{"formula": "hexagonal YH3O3(10-10) surface", "case": "10.8 Å thick film", "xc": "DFT-PBEsol", "surface formation energy [J/m2]": 0.34}
{"formula": "magnesium hafnium platinum antimonide MgHfPt2Sb2", "sg": "Fdd2, #43", "case": "neutral magnesium antisite on the platinum site (Mg_Pt), 24-atom supercell, referenced to the pure elements", "xc": "DFT-HSE06", "remark": "doubtful: it includes the strain energy of another functional's geometry", "defect formation enthalpy ΔHf [eV]": 5.04}
{"formula": "intermetallic Ta2Ni3", "sg": "P4/nmm, #129", "xc": "MACE-MPA-0 (machine-learned potential)", "mean atomic volume [Å³/atom]": 13.8}
{"formula": "ordered GeS0.375Se0.5Te0.125", "sg": "Pm, #6", "case": "neutral vacancy on the selenium sublattice (V_Se) (site 4 of 4), supercell of 32 atoms", "xc": "B3LYP", "calculated width of the largest electronic gap close to EF [eV]": 1.191, "calculated HOMO-LUMO energy gap ΔEHL [eV]": 1.191}
{"formula": "intermetallic Sr2Au4AlSn3", "sg": "P-4m2, #115", "case": "neutral vacancy on the gold sublattice (V_Au) (site 2 of 3), supercell of 30 atoms", "xc": "DFT-r2SCAN", "DOS within ~0.4 eV of EF [states/eV per atom]": 0.409}
{"formula": "TaAlB", "sg": "Cmcm", "case": "(100) surface, 9.9 Å film", "xc": "HISS", "workfunction [eV]": 4.51}
{"formula": "CaPtAl4", "sg": "Cmcm", "case": "(110) surface, 12.1 Å film", "xc": "DFT-PBEsol", "remark": "doubtful: the cells may differ in a second way, such as a distortion that only some of them made, so their differences needn't come from the stated change", "workfunction [eV]": 3.67}
{"formula": "copper tantalum niobium antimonide CuTaNbSb3", "sg": "I2_12_12_1, #24", "xc": "optB86b-vdW", "remark": "doubtful: it includes the strain energy of another functional's geometry", "mixing enthalpy with respect to P-4m2 CuNb2Sb3 and P-4m2 CuTa2Sb3 [meV/atom]": -1.283}
{"formula": "Zr2Al3", "sg": "P4/m", "case": "(110) surface, 18.7 Å film", "xc": "DFT-HSE06", "workfunction [eV]": 3.59}
{"formula": "intermetallic La6NiSn2", "sg": "Fm-3m, #225", "xc": "DFT-PBEsol", "mean atomic volume [Å³/atom]": 29.3}
{"formula": "strontium cobalt germanide SrCoGe2", "sg": "R-3m, #166", "case": "neutral vacancy on the cobalt sublattice (V_Co), supercell of 32 atoms", "xc": "DFT-r2SCAN", "DOS within ~0.4 eV of EF [states/eV per atom]": 0.494, "degree of spin polarisation around EF [%]": -34.92, "largest single-site spin moment (m_max) [μ_B]": 1.015}
{"formula": "ordered CdSn0.5Si0.5P2(100) surface", "sg": "I-4, #82", "case": "14.4 Å thick film", "xc": "DFT-HSE06", "EA [eV]": 3.76}
{"formula": "Ca3BPO3", "sg": "P6_3/mmc, #194", "case": "phosphorus-site selenium (Se_P), on 1 of 6 sublattice sites", "xc": "BEEF-vdW", "remark": "doubtful: the moment doesn't fit the electron count, so bands are partly filled on this k-mesh", "net magnetic moment of the simulation cell (spin only) [μ_B]": 0.890, "largest single-site spin moment (m_max) [μ_B]": 0.035}
{"formula": "intermetallic OsAl", "case": "(110) slab, thickness t ≈ 11 Å", "xc": "DFT-HSE06", "calculated Eg [eV]": 0.00}
{"formula": "sodium lithium cobalt hydride Na2LiCoH6", "sg": "Fm-3m, #225", "xc": "DFT-HSE06", "calculated Eg [eV]": 4.60}
{"formula": "Ba3ScTi2O9", "sg": "P-3m1", "case": "neutral N interstitial, 30-atom cell, from the pure elements", "xc": "DFT-r2SCAN", "defect formation enthalpy ΔHf [eV]": 1.74}
{"formula": "intermetallic MgPd6Zn5", "sg": "Cmmm, #65", "case": "neutral vacancy on the zinc sublattice (V_Zn) (site 3 of 3), 36-atom supercell, referenced to the pure elements", "xc": "BEEF-vdW", "remark": "doubtful: it includes the strain energy of another functional's geometry", "defect formation enthalpy ΔHf [eV]": 1.10}
{"formula": "ordered Hf0.5Zr0.5Sb0.5As0.5(11-20) surface", "sg": "P-6m2, #187", "case": "9.7 Å thick film", "xc": "PET-OMat-S (machine-learned potential)", "surface formation energy [J/m2]": 1.30}
{"formula": "ordered CuAlS1.5Se0.5", "sg": "C2, #5", "case": "copper-site manganese (Mn_Cu), on 1 of 8 sublattice sites", "xc": "MACE-MPA-0+D3(BJ) (machine-learned potential)", "substitution energy E_sub [eV]": -0.04}
{"formula": "titanium aluminum oxide Ti2AlO5", "sg": "Cmcm, #63", "case": "(001) surface plane, 4.8 Å thick film", "xc": "DFT-HSE06", "workfunction [eV]": 3.42}
{"formula": "Bi3Te2Se", "sg": "P-3m1, #164", "case": "neutral vacancy on the tellurium sublattice (V_Te) (site 2 of 2), supercell of 36 atoms", "xc": "DFT-HSE06", "calculated HOMO-LUMO energy gap ΔEHL [eV]": 0.121}
{"formula": "palladium nickel germanide PdNiGe", "sg": "P4/nmm, #129", "case": "palladium-site gold (Au_Pd), Au doping level: 25%", "xc": "OFR2", "DOS within ~0.4 eV of EF [states/eV per atom]": 0.397}
{"formula": "hafnium zirconium platinum selenide HfZr2Pt2Se10", "sg": "C2/m, #12", "xc": "rev-vdW-DF2", "E_form [eV/atom]": -0.94}
{"formula": "BaLaNiRuO6(100) surface", "sg": "I-4, #82", "case": "11.1 Å thick film", "xc": "r2SCAN+rVV10", "surface formation energy [J/m2]": 1.45}
{"formula": "copper aluminum germanide CuAlGe", "sg": "F-43m, #216", "xc": "MS0", "DOS within ~0.4 eV of EF [states/eV per atom]": 0.255}
{"formula": "barium ruthenium iridium arsenide BaRuIrAs2", "case": "(100) slab, roughly 8 Å in thickness, outermost Ru sites occupied by Cu", "xc": "DFT-HSE06", "DOS within ~0.2 eV of EF [states/eV per atom]": 0.271}
{"formula": "CsH2N", "sg": "P1, #1", "case": "neutral interstitial hydrogen (H_i), supercell of 52 atoms", "xc": "DFT-r2SCAN", "max. displacement of host atoms [Å]": 2.632}
{"formula": "intermetallic TaRh2Al(110) surface", "sg": "P4/mmm, #123", "case": "8.1 Å thick film", "xc": "DFT-HSE06", "calculated Eg [eV]": 0.00}
{"formula": "ordered BaPt3Sn0.5Ge0.5", "sg": "C2/m, #12", "xc": "BLYP", "DOS within ~0.4 eV of EF [states/eV per atom]": 0.336}
{"formula": "intermetallic Ta2W4Mo(010) surface", "sg": "Cm, #8", "case": "4.5 Å thick film", "xc": "vdW-DF-C09", "DOS within ~0.2 eV of EF [states/eV per atom]": 1.069}
{"formula": "Ga3NPSb", "sg": "Cm", "case": "(010) surface, 7.5 Å film", "xc": "DFT-PBEsol", "surface formation energy [J/m2]": 0.52}
{"formula": "GaB2P3(100) surface", "sg": "Imm2, #44", "case": "6.7 Å thick film", "xc": "DFT-HSE06", "calculated direct band gap [eV]": 1.312}